Simulation summary

r2SCAN+U run on hexagonal FeNaCs₂F₆, at 300 K finished: ω at 50% κph accumulation = 34 cm⁻¹, ω at 90% κph accumulation = 87 cm⁻¹
r2SCAN run on β-tricalcium dinitride, at 600 K finished: ω at 50% κph accumulation = 81 cm⁻¹, ω at 90% κph accumulation = 245 cm⁻¹
r2SCAN run on matlockite-type neodymium oxide chloride, at 300 K finished: ω at 50% κph accumulation = 84 cm⁻¹, ω at 90% κph accumulation = 401 cm⁻¹
r2SCAN+rVV10 run on CdI2-type hafnium(IV) selenide, at 600 K finished: ω at 50% κph accumulation = 38 cm⁻¹, ω at 90% κph accumulation = 99 cm⁻¹
r2SCAN run on AlGaO₃ (space group Pna2₁), at 600 K finished: ω at 50% κph accumulation = 77 cm⁻¹, ω at 90% κph accumulation = 337 cm⁻¹
r2SCAN run on LaSc3S6 (space group P21/m), at 300 K finished: ω at 50% κph accumulation = 59 cm⁻¹, ω at 90% κph accumulation = 162 cm⁻¹
r2SCAN run on Na2Dy2B2TeO10 (space group P21/c), at 300 K finished: ω at 50% κph accumulation = 55 cm⁻¹, ω at 90% κph accumulation = 145 cm⁻¹
r2SCAN+U run on MnZrB₂O₆ (space group R3̄), at 300 K finished: ω at 50% κph accumulation = 87 cm⁻¹, ω at 90% κph accumulation = 211 cm⁻¹
r2SCAN+rVV10 run on InSe₃ (space group P1), at 600 K finished: ω at 50% κph accumulation = 26 cm⁻¹, ω at 90% κph accumulation = 72 cm⁻¹
r2SCAN run on MgZnGeO4 (space group P4122), at 600 K finished: ω at 50% κph accumulation = 62 cm⁻¹, ω at 90% κph accumulation = 128 cm⁻¹
r2SCAN+rVV10 run on SmRbTe₂ (space group R3̄m), at 300 K finished: ω at 50% κph accumulation = 48 cm⁻¹, ω at 90% κph accumulation = 90 cm⁻¹
r2SCAN+U run on Cr₄Co₃LaO₁₂ (space group Im3̄), at 600 K finished: ω at 50% κph accumulation = 80 cm⁻¹, ω at 90% κph accumulation = 265 cm⁻¹
r2SCAN+rVV10 run on MgCdTe2 (space group Amm2), at 300 K finished: ω at 50% κph accumulation = 23 cm⁻¹, ω at 90% κph accumulation = 55 cm⁻¹
r2SCAN run on Al₄CdAs₄Se (space group R3m), at 600 K finished: ω at 50% κph accumulation = 82 cm⁻¹, ω at 90% κph accumulation = 128 cm⁻¹
r2SCAN+U run on Fe₂O₅P (space group C2/c), at 300 K finished: ω at 50% κph accumulation = 89 cm⁻¹, ω at 90% κph accumulation = 225 cm⁻¹
r2SCAN+U run on IrPtNiO₆ (space group P3̄1c), at 300 K finished: ω at 50% κph accumulation = 79 cm⁻¹, ω at 90% κph accumulation = 157 cm⁻¹
r2SCAN+rVV10 run on palladium diselenide (space group P2₁/c), at 600 K finished: ω at 50% κph accumulation = 45 cm⁻¹, ω at 90% κph accumulation = 159 cm⁻¹
r2SCAN run on WDyB₄ (space group Pbam), at 300 K finished: ω at 50% κph accumulation = 86 cm⁻¹, ω at 90% κph accumulation = 136 cm⁻¹
r2SCAN+rVV10 run on cristobalite-like germanium(IV) selenide (space group I4̄2d), at 300 K finished: ω at 50% κph accumulation = 40 cm⁻¹, ω at 90% κph accumulation = 99 cm⁻¹
r2SCAN run on HfSrGeO₅ (space group C2/c), at 600 K finished: ω at 50% κph accumulation = 80 cm⁻¹, ω at 90% κph accumulation = 584 cm⁻¹
r2SCAN run on stannite-type AZTS, at 300 K finished: ω at 50% κph accumulation = 52 cm⁻¹, ω at 90% κph accumulation = 134 cm⁻¹
r2SCAN run on Cu₂BaO₄ (space group I4₁/a), at 600 K finished: ω at 50% κph accumulation = 53 cm⁻¹, ω at 90% κph accumulation = 171 cm⁻¹
r2SCAN run on SnGe₂Si (space group I4̄2d), at 600 K finished: ω at 50% κph accumulation = 47 cm⁻¹, ω at 90% κph accumulation = 109 cm⁻¹
r2SCAN+rVV10 run on 1T-zirconium disulphide, at 300 K finished: ω at 50% κph accumulation = 52 cm⁻¹, ω at 90% κph accumulation = 152 cm⁻¹